Calculated properties

the reaction CH3NH2* → CH2NH2* + H* on Si-terminated TiSi(210) (axes b < c < a); rev-vdW-DF2 (remark: not checked against measurements); surface reaction energy ΔE, each adsorbate in its own cell: 0.60 eV